First-principles data

ordered AlP0.6Sb0.4 (I-4m2, #119) was studied in r²SCAN, where its C13 equals 54.19 GPa, its C33 equals 111.4 GPa, its C44 equals 52.99 GPa, its VRH Poisson's ratio equals 0.260, its theoretical Vickers hardness (Hv, empirical model) equals 6.399 GPa and its vL (polycrystal) equals 6.297 km s⁻¹. MgMoIr2 (P4/mmm) was studied in r²SCAN, where its C13 equals 154.4 GPa, its C33 equals 257.5 GPa, its C44 equals 153.3 GPa, its VRH Poisson's ratio equals 0.254, its vL (polycrystal) equals 5.163 km s⁻¹ and its polycrystalline shear wave velocity equals 2.963 km s⁻¹. Within GGA-PBEsol, BaInPt2 (R-3m, #166) is found to have a C13 of 22.67 GPa, a C33 of 87.35 GPa, a C44 of 15.97 GPa, an unscreened plasma energy averaged over polarisation directions of 4.720 eV, an in-plane Drude plasma frequency of 5.587 eV and a ρ × λ (directional average) of 17.42 10⁻¹⁶ Ω m². Within GGA-PBEsol, Mn3Pb (P63/mmc, #194) is found to have a C13 of 97.18 GPa, a C33 of 270.5 GPa, a C44 of 60.93 GPa, a maximum local spin moment of 1.605 Bohr magnetons, a VRH Poisson's ratio of 0.309 and a vL (polycrystal) of 4.376 km s⁻¹. Within GGA-PBEsol, BBiCa3O3 (P63/mmc, #194) is found to have a C13 of 27.07 GPa, a C33 of 99.22 GPa, a C44 of 34.36 GPa, a VRH Poisson's ratio of 0.228, a vL (polycrystal) of 5.172 km s⁻¹ and a polycrystalline shear wave velocity of 3.071 km s⁻¹. Within GGA-PBEsol, Ga3BP4 (R3m) is found to have a C13 of 47.02 GPa, a C33 of 220.6 GPa, a C44 of 55.02 GPa, a VRH Poisson's ratio of 0.240, a theoretical Vickers hardness (Hv, empirical model) of 9.095 GPa and a vL (polycrystal) of 6.651 km s⁻¹. Within GGA-PBEsol, BaCu2 (P6/mmm, #191) is found to have a C13 of 32.10 GPa, a C33 of 58.87 GPa, a C44 of 22.68 GPa, a VRH Poisson's ratio of 0.305, a vL (polycrystal) of 3.424 km s⁻¹ and a polycrystalline shear wave velocity of 1.813 km s⁻¹. Within HSE06, MnPd5 (P-62m, #189) (remark: not the ground state) is found to have a C13 of 116.0 GPa, a C33 of 222.4 GPa, a C44 of 43.75 GPa, a maximum local spin moment of 4.505 Bohr magnetons, a VRH Poisson's ratio of 0.358 and a vL (polycrystal) of 4.527 km s⁻¹. HfNb2O8Sr (P-3m1, #164) was studied in GGA-PBEsol, where its C13 equals 40.48 GPa, its C33 equals 104.7 GPa, its C44 equals 11.09 GPa, its VRH Poisson's ratio equals 0.383, its vL (polycrystal) equals 4.521 km s⁻¹ and its polycrystalline shear wave velocity equals 1.969 km s⁻¹. CuZn2AlSe4 (I-42m) was studied in GGA-PBEsol, where its C13 equals 57.15 GPa, its C33 equals 93.63 GPa, its C44 equals 40.32 GPa, its VRH Poisson's ratio equals 0.314, its vL (polycrystal) equals 4.598 km s⁻¹ and its polycrystalline shear wave velocity equals 2.394 km s⁻¹. Within GGA-PBEsol, MgScZr (I4mm, #107) is found to have a C13 of 47.99 GPa, a C33 of 78.73 GPa, a C44 of 50.40 GPa, an unscreened plasma energy averaged over polarisation directions of 3.070 eV, an in-plane Drude plasma frequency of 3.147 eV and a ħω_p,c of 2.911 eV. WRu2Ge (P4/mmm) was studied in GGA-PBEsol, where its C13 equals 232.4 GPa, its C33 equals 383.1 GPa, its C44 equals 120.9 GPa, its unscreened plasma energy averaged over polarisation directions equals 6.353 eV, its in-plane Drude plasma frequency equals 6.872 eV and its ħω_p,c equals 5.160 eV. SrCa2Zn (P4/mmm) was studied in HSE06, where its C13 equals 13.05 GPa, its C33 equals 31.64 GPa, its C44 equals 11.99 GPa, its VRH Poisson's ratio equals 0.249, its vL (polycrystal) equals 3.666 km s⁻¹ and its polycrystalline shear wave velocity equals 2.119 km s⁻¹. Within rVV10, In2PbBr6 (R3) is found to have a C13 of 6.96 GPa, a C33 of 21.22 GPa, a C44 of 5.12 GPa and a VRH Poisson's ratio of 0.314. N2NbV (P3m1, #156) was studied in HSE06, where its C13 equals 214.5 GPa, its C33 equals 538.4 GPa, its C44 equals 42.87 GPa, its VRH Poisson's ratio equals 0.394, its vL (polycrystal) equals 7.409 km s⁻¹ and its polycrystalline shear wave velocity equals 3.096 km s⁻¹. HfLaNbO6 (P-31c, #163) was studied in GGA-PBEsol, where its C13 equals 94.99 GPa, its C33 equals 147.9 GPa, its C44 equals 54.40 GPa, its VRH Poisson's ratio equals 0.327, its vL (polycrystal) equals 5.679 km s⁻¹ and its polycrystalline shear wave velocity equals 2.882 km s⁻¹. Within GGA-PBEsol, Cu2LaLuO2Se2 (P4mm, #99) is found to have a C13 of 62.79 GPa, a C33 of 106.7 GPa, a C44 of 17.82 GPa, a VRH Poisson's ratio of 0.341, a vL (polycrystal) of 4.068 km s⁻¹ and a polycrystalline shear wave velocity of 1.998 km s⁻¹. Within HSE06, BaCu2In (R-3m, #166) is found to have a C13 of 14.57 GPa, a C33 of 62.48 GPa, a C44 of 9.74 GPa, a VRH Poisson's ratio of 0.309, a vL (polycrystal) of 3.330 km s⁻¹ and a polycrystalline shear wave velocity of 1.749 km s⁻¹. Within HSE06+D3(BJ), S3TeVW (P3m1, #156) is found to have a C13 of 22.69 GPa, a C33 of 91.09 GPa, a C44 of 27.24 GPa, a maximum local spin moment of 1.174 Bohr magnetons and a VRH Poisson's ratio of 0.209. MoSbTi (I4mm, #107) was studied in GGA-PBEsol, where its C13 equals 118.2 GPa, its C33 equals 303.1 GPa, its C44 equals 68.12 GPa, its unscreened plasma energy averaged over polarisation directions equals 4.832 eV, its in-plane Drude plasma frequency equals 4.226 eV and its ħω_p,c equals 5.857 eV. Within GGA-PBEsol, AlGaN3Sc (I4mm, #107) is found to have a C13 of 159.7 GPa, a C33 of 374.5 GPa, a C44 of 194.9 GPa, a VRH Poisson's ratio of 0.217, a vL (polycrystal) of 9.095 km s⁻¹ and a polycrystalline shear wave velocity of 5.470 km s⁻¹. BrCoO6Sr (P312, #149) was studied in LDA+U, where its C13 equals 71.42 GPa, its C33 equals 161.6 GPa, its C44 equals 54.19 GPa, its VRH Poisson's ratio equals 0.297, its vL (polycrystal) equals 6.460 km s⁻¹ and its polycrystalline shear wave velocity equals 3.470 km s⁻¹. Within HSE06, K2ThSb2 (P-3m1) is found to have a C13 of 11.53 GPa, a C33 of 16.27 GPa, a C44 of 13.87 GPa, a VRH Poisson's ratio of 0.219, a vL (polycrystal) of 2.729 km s⁻¹ and a polycrystalline shear wave velocity of 1.637 km s⁻¹. CaLiMg (I4mm, #107) was studied in HSE06, where its C13 equals 14.86 GPa, its C33 equals 34.77 GPa, its C44 equals 16.31 GPa, its VRH Poisson's ratio equals 0.222, its vL (polycrystal) equals 5.369 km s⁻¹ and its polycrystalline shear wave velocity equals 3.211 km s⁻¹. CuGaMg2Se4 (I-42m, #121) was studied in GGA-PBEsol, where its C13 equals 48.53 GPa, its C33 equals 77.77 GPa, its C44 equals 24.85 GPa, its VRH Poisson's ratio equals 0.345, its vL (polycrystal) equals 4.385 km s⁻¹ and its polycrystalline shear wave velocity equals 2.132 km s⁻¹. Co2GeNi2Si (P4mm, #99) was studied in GGA-PBEsol, where its C13 equals 160.5 GPa, its C33 equals 346.5 GPa, its C44 equals 39.57 GPa, its maximum local spin moment equals 0.360 Bohr magnetons and its VRH Poisson's ratio equals 0.388. Within GGA-PBEsol, MgCd2Zn2Se5 (I-4m2) is found to have a C13 of 48.02 GPa, a C33 of 72.99 GPa, a C44 of 26.05 GPa, a VRH Poisson's ratio of 0.346, a vL (polycrystal) of 3.995 km s⁻¹ and a polycrystalline shear wave velocity of 1.940 km s⁻¹. IrKS2 (R3m, #160) was studied in PBEsol+SOC, where its C13 equals 40.06 GPa, its C33 equals 97.01 GPa, its C44 equals 29.26 GPa, its VRH Poisson's ratio equals 0.276, its vL (polycrystal) equals 4.557 km s⁻¹ and its polycrystalline shear wave velocity equals 2.534 km s⁻¹. H4TeY2 (R-3m, #166) was studied in HSEsol, where its C13 equals 30.51 GPa, its C33 equals 181.8 GPa, its C44 equals 49.82 GPa, its VRH Poisson's ratio equals 0.203, its vL (polycrystal) equals 5.472 km s⁻¹ and its polycrystalline shear wave velocity equals 3.340 km s⁻¹. Within LDA, CsZnAs (P63/mmc) is found to have a C13 of 11.53 GPa, a C33 of 60.07 GPa, a C44 of 16.47 GPa, a VRH Poisson's ratio of 0.234, a vL (polycrystal) of 3.655 km s⁻¹ and a polycrystalline shear wave velocity of 2.154 km s⁻¹. Within r²SCAN, HfPd2Pt (P4/mmm, #123) is found to have a C13 of 160.3 GPa, a C33 of 313.8 GPa, a C44 of 118.8 GPa, a VRH Poisson's ratio of 0.300, a vL (polycrystal) of 4.782 km s⁻¹ and a polycrystalline shear wave velocity of 2.557 km s⁻¹. Within HISS, BaGa2O6Pb (R-3, #148) is found to have a C13 of 44.68 GPa, a C33 of 167.6 GPa, a C44 of 25.35 GPa, a VRH Poisson's ratio of 0.314, a vL (polycrystal) of 5.254 km s⁻¹ and a polycrystalline shear wave velocity of 2.736 km s⁻¹.